DFT results

DFT-r2SCAN run on silver containing dissolved barium at 500 kelvin finished: free energy change per solute atom on segregation from the bulk to grain boundaries = -1.27 eV, E_seg,min = -1.60 eV, misfit volume ΔV = 26.1 Å3
DFT-r2SCAN run on copper containing dissolved nitrogen at 600 kelvin finished: free energy change per solute atom on segregation from the bulk to grain boundaries = -0.605 eV, E_seg,min = -0.872 eV, misfit volume ΔV = 9.88 Å3
DFT-r2SCAN run on copper containing dissolved mercury at 550 kelvin finished: free energy change per solute atom on segregation from the bulk to grain boundaries = -0.535 eV, E_seg,min = -0.887 eV, misfit volume ΔV = 9.76 Å3
DFT-r2SCAN run on Sr in Cu at 800 K finished: free energy change per solute atom on segregation from the bulk to grain boundaries = -1.95 eV, E_seg,min = -2.33 eV, misfit volume ΔV = 20.6 Å3
DFT-r2SCAN run on copper containing dissolved lanthanum at 650 kelvin finished: free energy change per solute atom on segregation from the bulk to grain boundaries = -1.90 eV, E_seg,min = -2.42 eV, misfit volume ΔV = 22.4 Å3
DFT-r2SCAN run on copper containing dissolved zinc at 550 kelvin finished: free energy change per solute atom on segregation from the bulk to grain boundaries = -0.129 eV, E_seg,min = -0.183 eV, misfit volume ΔV = 1.91 Å3
DFT-r2SCAN run on I in Cu at 700 K finished: free energy change per solute atom on segregation from the bulk to grain boundaries = -1.25 eV, E_seg,min = -1.49 eV, misfit volume ΔV = 16.4 Å3
DFT-r2SCAN run on Ca in Cu at 700 K finished: free energy change per solute atom on segregation from the bulk to grain boundaries = -1.32 eV, E_seg,min = -1.51 eV, misfit volume ΔV = 14.2 Å3
DFT-r2SCAN run on copper containing dissolved vanadium at 550 kelvin finished: free energy change per solute atom on segregation from the bulk to grain boundaries = -0.332 eV, E_seg,min = -0.405 eV, misfit volume ΔV = 3.91 Å3
DFT-r2SCAN run on copper containing dissolved lead at 700 kelvin finished: free energy change per solute atom on segregation from the bulk to grain boundaries = -0.864 eV, E_seg,min = -1.33 eV, misfit volume ΔV = 14.3 Å3
DFT-r2SCAN run on copper containing dissolved nickel at 600 kelvin finished: free energy change per solute atom on segregation from the bulk to grain boundaries = -0.041 eV, E_seg,min = -0.027 eV, misfit volume ΔV = -1.34 Å3
DFT-r2SCAN run on H in Cu at 600 K finished: free energy change per solute atom on segregation from the bulk to grain boundaries = -0.212 eV, E_seg,min = -0.298 eV, misfit volume ΔV = 2.89 Å3
DFT-r2SCAN run on Cl in Cu at 500 K finished: free energy change per solute atom on segregation from the bulk to grain boundaries = -1.10 eV, E_seg,min = -1.34 eV, misfit volume ΔV = 8.57 Å3